DFT results

Ti2Ir3Ni2Al3 [P4mm] by PET-OMat-S (machine-learned potential) => volume 13.6 Å³ per atom
trigonal ZrPt2Se3Te3 [P3m1] by rVV10 => volume 25.5 Å³ per atom